DFT results

wolframite nickel tungstate, (010) biaxial strain, ε∥ = +2%, ε⊥ = 0
functional: GGA-PBEsol
remark: doubtful
hole effective mass mh* harmonically averaged over directions: 2.465 m_0